Calculated properties

P63mc MoN(11-20) on Cm AlGa3N4(010) [wurtzite (11-20)] | r²SCAN+rVV10 | shortest nearest-neighbor distance across the interface: 1.91 Å | interface dipole: 0.35 eV
ZrNi contact to 4H-SiC(000-1) | r²SCAN with HSE06 band edges (remark: this method failed its lab check) | n-type barrier height: 1.79 eV | p-type barrier height: 1.34 eV
I4/mcm Ba3SiO5(110) on P63mc ZnO(11-20) | r²SCAN+rVV10 | ideal work of separation (W<sub>sep</sub>): 1.57 J/m² | shortest nearest-neighbor distance across the interface: 1.91 Å | interface dipole: -2.08 eV
AuIn<sub>2</sub> contact to diamond(110) | r2SCAN | interfacial energy γ: 4.30 J/m²